Calculated properties

GeSb2SeTe3 [R3m] by rev-vdW-DF2 => calculated widest gap in the density of states around EF 0.284 eV, calculated energy gap between occupied and unoccupied states 0.284 eV
HgGeSe2(100) [Pmn21], 7.8 Å film by PBEsol => γ_surf 0.35 J m-2
Ge2Si [P3m1], point defect Vac_{Si}× (site 4 of 4), 48-atom cell by SCAN => calculated energy gap between occupied and unoccupied states 0.000 eV
Cs2LiGaH5F [Cm] by PET-MAD-S 1.6 (machine-learned potential) => volume per atom 17.5 Å³/atom
SnHfS4(110) [Imma], 7.7 Å film by optB88-vdW => calculated min. direct gap 0.922 eV
Cd2ZnMg9O12 [C2/m] by PBE => average nearest-neighbor distance around Zn (CN = 6) 2.234 Å, average nearest-neighbor distance around Cd (CN = 6) 2.322 Å
IrSbS [Pmn21], point defect Cl_{S}, 1 in 8 by LDA => a-axis lattice constant 3.852 Å, b-axis lattice constant 4.927 Å, c-axis lattice parameter 6.027 Å, mean dopant-site bond length (CN = 4) 2.576 Å, ΔV_atom/V_atom 1.466 %
NbTi5N6 [P-3m1] by GFN1-xTB (tight binding) => elastic constant C44 107.5 GPa, polycrystalline Poisson's ratio ν (Hill average) 0.291
cobalt sesquioxide [R-3c] by SevenNet-l3i5 (machine-learned potential) => compression modulus 437 GPa
AlInN2 [Pmc21], point defect Vac_{In}×, 32-atom cell by PBEsol => cell spin magnetic moment 3 μB, maximum local spin moment 0.431 μB
KCsBrI [Pmm2], point defect Vac_{Br}×, under +1% of biaxial strain in the (100) plane (on the ordered crystal's own axes), 32-atom cell, from the pure elements by PBEsol => energy of formation 3.93 eV
tapiolite ferrous tantalate by AM05 => total magnetic moment per atom 0.44 μB/atom
InS [P63/mmc], sheet, 2 layers by PET-OMAD-S+D3(BJ) (machine-learned potential) => energy of cleavage 0.48 J m-2
SrAu2O4 [I41/a], neutral Au interstitial, 28-atom cell, from the pure elements by optB88-vdW (remark: doubtful: it includes the strain energy of another functional's geometry) => energy of formation 5.40 eV
Sn2SiGe3(010) [Cm], 8.4 Å film, hydrogen-capped by PBEsol => valence band maximum below the vacuum level 4.51 eV
NbTa2C3(10-10) [P-3m1], 5.5 Å film by PBE => γ_surf 3.21 J m-2